Simulation summary

Crystal & Symmetry & Case & Theory & Remark & Result \\
\hline
CrCu$_3$Te$_4$ & P$\bar{4}$3m & - & PBEsol+DMFT & - & long-time d-shell moment in the paramagnet (maximum over sites) 1.694 μB; max. d-shell μ$_{inst}$ 2.620 μB; quasiparticle mass enhancement 2.739 \\
NbCr$_3$CN$_3$ & P3m1 & - & PBEsol+DMFT & - & long-time d-shell moment in the paramagnet (maximum over sites) 0.593 μB; max. d-shell μ$_{inst}$ 2.002 μB; quasiparticle mass enhancement 1.528 \\
Mn2NiZn3 & P4/mmm & - & PBEsol+DMFT & - & long-time d-shell moment in the paramagnet (maximum over sites) 2.895 μB; max. d-shell μ$_{inst}$ 3.178 μB \\
Cu$_2$GaMnSe$_4$ & Fmm2 & - & PBEsol+DMFT & - & long-time d-shell moment in the paramagnet (maximum over sites) 4.237 μB; max. d-shell μ$_{inst}$ 4.313 μB \\
MnPd & P4/mmm & external pressure of 12 GPa & PBEsol+DMFT & not the ground state & long-time d-shell moment in the paramagnet (maximum over sites) 3.836 μB; max. d-shell μ$_{inst}$ 3.936 μB \\
tantalum titanium platinum selenide TaTiPtSe₆ & Cm, no. 8 & 0.5 GPa & PBEsol+DMFT & - & long-time d-shell moment in the paramagnet (maximum over sites) 0.259 μB; max. d-shell μ$_{inst}$ 1.516 μB; quasiparticle mass enhancement 1.135 \\
Ag$_2$Fe$_2$TiSe$_6$ & P$\bar{3}$1m & - & PBEsol+DMFT & - & long-time d-shell moment in the paramagnet (maximum over sites) 0.770 μB; max. d-shell μ$_{inst}$ 1.730 μB; quasiparticle mass enhancement 1.857 \\
VPt$_2$SSe$_5$ & P3m1 & constrained to the TaPt$_2$SSe$_5$ lattice & PBEsol+DMFT & - & long-time d-shell moment in the paramagnet (maximum over sites) 1.414 μB; max. d-shell μ$_{inst}$ 2.174 μB; quasiparticle mass enhancement 2.072 \\
W$_3$VS$_8$ & P$\bar{6}$m2 & - & PBEsol+DMFT & - & long-time d-shell moment in the paramagnet (maximum over sites) 0.472 μB; max. d-shell μ$_{inst}$ 1.803 μB; quasiparticle mass enhancement 1.441 \\
Heusler MnPd$_2$In & - & +3% isotropic strain within the (001) plane & PBEsol+DMFT & - & long-time d-shell moment in the paramagnet (maximum over sites) 3.969 μB; max. d-shell μ$_{inst}$ 4.051 μB \\
Fe$_3$Ni & Immm & external pressure of 2 GPa & PBEsol+DMFT & - & long-time d-shell moment in the paramagnet (maximum over sites) 1.905 μB; max. d-shell μ$_{inst}$ 2.408 μB \\
Ti6IrCo & I4/mmm & - & PBEsol+DMFT & - & long-time d-shell moment in the paramagnet (maximum over sites) 0.510 μB; max. d-shell μ$_{inst}$ 1.673 μB; quasiparticle mass enhancement 1.354 \\